GGA-PBEsol gives a neutral Rh vacancy in Zr3Fe2Rh [P4/mmm] (24-atom cell, from the pure elements) an E_form of 2.2 eV. MS-B86bl predicts that Nb4Sn8S12Se11Cl [P3m1, trigonal] has a density of electronic states g(E) within roughly 0.4 eV on either side of the Fermi level of 0.211 states/eV per atom.